DFT results

[Stillinger-Weber (force field)] Cd4ZnHgTe6 in Pm, #6, under uniaxial strain of +0.75% in the [010] direction: atomic volume = 33.0 A^3/atom
[PET-OMat-S (machine-learned potential)] ordered Ge0.5Si0.5S2 in I-4, #82: E_form = -0.49 eV atom⁻¹
[PBEsol] Y3Hf3CoHg2 in Amm2, #38, under uniaxial strain of -0.8% in the [010] direction: atomic volume = 22.6 A^3/atom
[MACE-MPA-0 (machine-learned potential)] YSc2GaN4 in R-3m, #166, in the unit cell of YSc2InN4: B0 = 132 GPa
[PBEsol] NaSrNbBiO6 in F-43m, #216, in the unit cell of NaBaNbBiO6: electronic DOS in a window of about ±0.2 eV centered on the Fermi energy = 0.179 states/eV per atom
[PET-OMat-S (machine-learned potential)] Ge5Si2C3 in R3m, #160, under +1.2% shear between [0001] and [11-20]: strain energy Es = 0.337 meV/atom, tangential stress = 0.618 GPa
[MACE-MPA-0 (machine-learned potential)] LiAlTaP3 in Ama2: atomic volume = 20.2 A^3/atom
[LDA] Tl3VSe4 in I-43m, #217, biaxial ε∥ = -3%, (001) plane: strain energy Es = 10.58 meV/atom, mean in-plane stress σ∥ (positive = tensile) = -2.170 GPa
[LDA] HfSSe, nanosheet, uniaxially strained by +1.6% along a shortest lattice vector, transverse dimensions unchanged: lowest zone-centre optic mode frequency (negative when imaginary) = 51.54 cm-1
[LDA] SrBiO2Cl in Cmcm: isotropic shear modulus μ (Hill approximation) = 21.69 GPa, VRH-averaged elastic modulus E = 57.29 GPa
[WC] ordered PbTe0.5S0.5 in Imma, #74 (remark: doubtful): electronic DOS in a window of about ±0.2 eV centered on the Fermi energy = 0.224 states/eV per atom
[LDA] ZrTi2NiSi4 in Pmm2, #25: atomic volume = 14.2 A^3/atom